Calculated properties

Compound  Symmetry  Functional  Result
Sr$_{4}$CaAu$_{2}$O$_{8}$  I4/mmm  r2SCAN meta-GGA  electron effective mass 0.62 m_e
CuPuSnS$_{3}$  P2$_{1}$/m  r2SCAN meta-GGA  electron density of states mass 3.8 m_e; effective density of conduction states at 300 K 1.9e+20 per cm³; distance to the next conduction band of its spin 0.00 eV; distance to the conduction bottom of the other spin 0.75 eV; hole mass 3.9 m_e; hole density of states mass 2.2 m_e